Simulation summary

NiAs-type TiTe, pressurized to 1.5 GPa | LDA | density of states within about 0.2 eV of the Fermi energy: 0.720 states/eV per atom | mean carrier speed at the Fermi energy: 2.084 10⁵ m/s
MoPt4 [I4/m], +1.2% biaxial strain in the (001) plane | MEAM (force field) | elastic strain energy: 3.317 meV per atom | half-trace of the in-plane stress tensor (compression negative): 2.835 GPa